Computed values

Q: What does DFT (LDA) give for the (110) surface of Zr4CrZn3 (P4/mmm) (11.6 Å film)?
A: The magnetization M is 0.11 μB per atom.

Task: estimate the r2SCAN+D3(BJ) result for a neutral vacant S site (Va(S)) (site 6 of 6) in Cd7HgS6Te2 (P3m1, No. 156) (relative to the pure elements, supercell of 48 atoms).
Answer: formation enthalpy 2.45 eV

Q: What does DFT-PBEsol give for the (010) surface of In4GaTe5 (Immm) (12.3 Å film) (remark: doubtful)?
A: The density of states within about 0.2 eV of the Fermi energy is 0.335 states/eV per atom.

Q: What does DFT-PBEsol give for a neutral vacant Zn site (Va(Zn)) in SrZn4Si3 (P4/mmm, No. 123) (relative to the pure elements, supercell of 32 atoms)?
A: The formation enthalpy is 0.67 eV.